Simulation summary

We ran r2SCAN+D3(BJ) on C5H5NTe3 (P-1) and found that its hole mass (harmonic mean over directions) is 1.053 m_e.

We ran PBEsol+D3 on MgZn6S6Se (R3m) and found that its hole mass (harmonic mean over directions) is 0.439 m_e.

When CaCo3SiGe3O12 (R-3, no. 148) is calculated with DFT-r2SCAN (remark: doubtful), the hole mass (harmonic mean over directions) is 6.908 m_e.

We ran vdW-DF-cx on Mg2HgZnS4 (I-42m) (+2.25% shear strain between [100] and [001]) and found that its hole mass (harmonic mean over directions) is 0.492 m_e.

When C6H10Cl4N4Pt (P-1) (at 0.5 GPa) is calculated with HISS (remark: doubtful), the hole mass (harmonic mean over directions) is 4.236 m_e.

We ran DFT-r2SCAN on Ga4BP5 (I-4m2) and found that its hole mass (harmonic mean over directions) is 0.241 m_e, its shear modulus (Hill average) is 65.19 GPa, its Young's modulus (Hill average) is 160.1 GPa, its elastic constant C11 is 190.9 GPa and its elastic constant C12 is 32.88 GPa.

We ran DFT-PBEsol on K8NaLi3P4 (Imm2, no. 44) and found that its hole mass (harmonic mean over directions) is 0.894 m_e.

When LaAlF6 (Fm-3m, no. 225) is calculated with EV93 (remark: doubtful), the hole mass (harmonic mean over directions) is 5.827 m_e.

We ran r2SCAN+D4 on C4H5N3O5 (P-1) (-3.6% biaxial strain in the (001) plane) (remark: doubtful) and found that its hole mass (harmonic mean over directions) is 5.109 m_e.

When Rb2CaSe2O8 (R-3m, no. 166) is calculated with TASK (remark: doubtful), the hole mass (harmonic mean over directions) is 7.035 m_e.

We ran PBEsol+D3(BJ)+SOC on trimethylamine borane (C3H12BN) (R3m, no. 160) (P = 3 GPa) and found that its hole mass (harmonic mean over directions) is 2.270 m_e.

We ran DFT-r2SCAN on Sn2HfO4 (P4_2/mbc, no. 135) and found that its hole mass (harmonic mean over directions) is 1.561 m_e, its shear modulus (Hill average) is 20.50 GPa, its Young's modulus (Hill average) is 55.60 GPa, its elastic constant C11 is 71.73 GPa and its elastic constant C12 is 67.77 GPa.

When Hf4Pd4TlInSb2 (I-4, no. 82) is calculated with DFT-r2SCAN, the hole mass (harmonic mean over directions) is 0.460 m_e.

We ran rVV10 on C4H6N4O3S2 (P-1, no. 2) (P = 4 GPa) (remark: doubtful) and found that its hole mass (harmonic mean over directions) is 4.183 m_e.

We ran PBEsol+U on Ir2BiAsS2 (P2_1, no. 4) and found that its hole mass (harmonic mean over directions) is 0.445 m_e.

When LiYTi2O6 (R3, no. 146) is calculated with DFT-r2SCAN (remark: doubtful), the hole mass (harmonic mean over directions) is 6.263 m_e.

We ran rev-vdW-DF2 on Pb3Sb2O8 (C2/m) (-1.5% biaxial strain in the (001) plane) and found that its hole mass (harmonic mean over directions) is 1.517 m_e, its energy relative to the unstrained cell is 1.548 meV/atom and its mean in-plane stress, positive in tension is -0.867 GPa.

We ran DFT-PBEsol on Li3LaAs2 (P-3m1, no. 164) and found that its hole mass (harmonic mean over directions) is 0.419 m_e.

When CsLaSn2O6 (P4/mmm) is calculated with r2SCAN+rVV10 (remark: doubtful), the hole mass (harmonic mean over directions) is 2.180 m_e.

When monoclinic magnesium tungstate (-1.5% uniaxial deformation along [010], cell otherwise fixed) is calculated with DFT-PBEsol (remark: doubtful), the hole mass (harmonic mean over directions) is 3.844 m_e.

When SnGeO4 (Cmmm) (-2.4% biaxial strain in the (100) plane) is calculated with DFT-PBEsol, the hole mass (harmonic mean over directions) is 1.294 m_e, the energy relative to the unstrained cell is 21.54 meV/atom and the mean in-plane stress, positive in tension is -13.75 GPa.

When La2S2HF (Ama2, no. 40) is calculated with DFT-PBEsol, the hole mass (harmonic mean over directions) is 0.971 m_e, the shear modulus (Hill average) is 50.66 GPa, the Young's modulus (Hill average) is 128.1 GPa, the highest zone-centre vibration of the computed cell is 1102 cm⁻¹, the energy relative to the P-6m2 order is 1.937 meV/atom and the Poisson's ratio (Hill average) is 0.264.

We ran vdW-DF2 on MgHgTe2 (Pmn21) (+1.5% uniaxial strain along [010]) and found that its hole mass (harmonic mean over directions) is 0.143 m_e.

We ran r2SCAN+D3(BJ)-ATM on C18H18Br2N2O2 (P-1, no. 2) and found that its hole mass (harmonic mean over directions) is 3.836 m_e.